When 6H-cadmium iodide in P-3m1 is calculated with PBE+D3(BJ), the theoretical VBM–CBM gap is 2.16 eV. In experiments on CdI2 (phase not stated), the band gap is 3.5 eV.
We ran r²SCAN+rVV10 on the (11-20) surface of AlB2-type zirconium diboride (7.9 Å thick layer) and found that its DOS near EF (about ±0.2 eV) is 0.396 states/eV per atom.
We ran PBEsol on a (110) film of LiIrGa2 (about 8 Å thick, with Mg for the outermost Li) and found that its ⟨dNN⟩ is 2.583 Å, its separation of the outermost nuclei along the surface normal is 7.928 Å and its substituent–host nearest-neighbor distance in the film is 2.756 Å.
When InAlS3 in R3c is calculated with PBEsol (remark: doubtful: it includes the strain energy of another functional's geometry), the heat of formation is -0.81 eV atom⁻¹.
We ran optB86b-vdW on WSiC2 in P63mc and found that its DOS near EF (about ±0.4 eV) is 0.399 states/eV per atom.
We ran vdW-DF-C09 on the (001) surface of LiBeAs in P4/nmm (18.2 Å thick layer) and found that its theoretical VBM–CBM gap is 1.19 eV.
We ran r²SCAN+D3(BJ) on a neutral Ga self-interstitial in Ga4Se3S in P3m1 (32-atom cell, μi = μi(pure element)) (remark: doubtful: it includes the strain energy of another functional's geometry) and found that its ΔEf is 1.97 eV.
We ran MACE-MPA-0 (machine-learned potential) on the (100) surface of HfZrO4 in C2/m (17.7 Å film) (remark: doubtful: the cells may differ in a second way, such as a distortion that only some of them made, so their differences needn't come from the stated change) and found that its E_surf is 0.51 J m-2.
We ran optB86b-vdW on a nanosheet of epsilon-gallium selenide (2 ML) and found that its electron affinity χ is 4.19 eV. Measurements on GaSe (phase not stated) find an electron affinity of 3.35 eV.
We ran PBEsol on the (001) surface of FeSi-type PtAl (9.8 Å thick layer) (remark: doubtful: it includes the strain energy of another functional's geometry) and found that its E_surf is 1.81 J m-2.
When Ti2IrPtSi4 in Pm is calculated with PBEsol, the DOS near EF (about ±0.4 eV) is 0.469 states/eV per atom.
When neutral interstitial H in TaMo3S8 in P-6m2 (supercell size: 36 atoms) is calculated with vdW-DF-cx, the DOS near EF (about ±0.4 eV) is 0.287 states/eV per atom.
When a neutral Sn-site vacancy in ZnSnO3 (zinc metastannate) in R32 (supercell size: 40 atoms) is calculated with PW91, the net spin magnetization integrated over the cell is 4 μB and the largest local spin magnetic moment μ_spin is 0.393 μB.
When the (010) surface of Ge2Sb2Te5 (GST) in Cm (12.2 Å thick layer) is calculated with PBE, the E_surf is 0.11 J m-2.
When Al6Ga2P7N in Cm is calculated with PET-MAD-S 1.6+D3(BJ) (machine-learned potential), the longitudinal acoustic velocity (polycrystalline average) is 7.466 km/s, the polycrystalline transverse sound velocity is 4.281 km/s and the Debye characteristic temperature from elastic data is 532.9 K.
We ran r²SCAN+rVV10 on a nanosheet of SnGeBi4Te8 in C2/m (number of layers: 1) and found that its IP is 5.23 eV.